crystal & system & functional & remark & result \\
\hline
uncovered (111) face of iridium & P atom (bonded to 3 H, and to Ir of the surface) of intact adsorbed PH3, adsorbed at an areal density of 0.98/nm² & r2SCAN+rVV10 & at best metastable, as a reacted form is lower & P-H bond distance 1.41 Å; phosphorus–iridium bond distance to the surface 2.23 Å; z coordinate relative to the highest non-hydrogen atom of the slab without adsorbate 2.4 Å \\
Ru(0001)-p(2×2)-O (θ = 1/4, hcp sites) & P atom (bonded to 3 H, and to Ru of the surface) of intact adsorbed PH3, adsorbed at an areal density of 0.99/nm² & r2SCAN+rVV10 & at best metastable, as a reacted form is lower & P-H bond distance 1.41 Å; phosphorus–ruthenium bond distance to the surface 2.30 Å; z coordinate relative to the highest non-hydrogen atom of the slab without adsorbate 1.1 Å \\